Simulation summary

r2SCAN+rVV10 predicts that a surface Ni atom (bonded to 4 Si, and to Cl and Mo of the adsorbate; 0.4 Å above the adsorbate-free surface's top heavy atom) beside intact adsorbed MoO2Cl2 on clean NiSi(010) surface (indexed in Pnma with b as the shortest axis) (coverage 0.89 per nm²) (remark: the thin slab distorts; the surface is metastable, as it has a lower form) has a smallest bond length d(Ni–Si) of 2.25 Å, a longest Ni-Si bond distance of 2.40 Å, an interatomic distance of the Ni-Cl bond (substrate to adsorbate) of 2.29 Å and an interatomic distance of the Ni-Mo bond (substrate to adsorbate) of 2.62 Å.